BeCN2 (Cmc2_1, No. 36) by r2SCAN+rVV10 -> volumetric mass density 2.48 g/cm3, energy relative to competing phases 39 meV atom⁻¹, atomisation energy per atom 5.90 eV atom⁻¹
Bi4Sm2O9 (Ibam, No. 72), spin-restricted by r2SCAN -> volumetric mass density 8.14 g/cm3
Ni4DyLa (F-43m, No. 216) by r2SCAN -> volumetric mass density 9.55 g/cm3, energy relative to competing phases 26 meV atom⁻¹, DOS(EF) 0.39 per eV per atom
GaCoGe (P4/nmm, No. 129) by r2SCAN -> volumetric mass density 7.85 g/cm3, energy relative to competing phases 0 meV atom⁻¹, atomisation energy per atom 3.95 eV atom⁻¹, DOS(EF) 0.30 per eV per atom